Simulation summary

oP10-FeB4, (010) slab, 5.3 Å thick by PBEsol → surface energy 4.05 J/m²
Ni2Al5 (C2/m, monoclinic), (110) slab, 10.6 Å thick by PBEsol → surface energy 1.52 J/m²
Al2GaP2As (Imm2), (010) surface, 11.7 Å film by PBEsol+D3(BJ) (remark: doubtful: it includes the strain energy of another functional's geometry) → surface energy 1.29 J/m²
CuSe2 (Pnnm, orthorhombic), (010) slab, 9.3 Å thick by PBE → surface energy 0.13 J/m²
Mo2P2O (R-3m, rhombohedral), (0001) slab, 12.4 Å thick by PET-MAD-S 1.6 (machine-learned potential) → surface energy 0.94 J/m²
D019 Mg0.25Cd0.75, (0001) slab, 7.6 Å thick by r2SCAN (remark: doubtful: it includes the strain energy of another functional's geometry) → surface energy 0.54 J/m²
FeNiSi4 (R-3m, rhombohedral), (11-20) slab, 5.7 Å thick by PET-OMat-S (machine-learned potential) → surface energy 1.51 J/m²
ZrNiSi2 (Pmn21, orthorhombic), (100) slab, 7.7 Å thick by PBEsol → surface energy 1.59 J/m²